{"compound": "low-density non-crystalline InGaZnO4 (mass density 4.75 g/cm³)", "system": "Ga atom (bonded to 5 O at 1.82 to 2.08 Å), quenched, defect-free, sample ID 4", "method": "HSE06 on r2SCAN geometries", "remark": "such values missed their lab check; a learned potential made the glass", "quadrupole coupling C_Q of ⁷¹Ga [MHz]": -19.3}